HfZrCN [P2/m], started as P2/m (form 2) / GGA-PBEsol / electronic DOS in a window of about ±0.4 eV centered on the Fermi energy 0.240 states/eV per atom / ΔE relative to P2/m (form 1) -4.350 meV atom⁻¹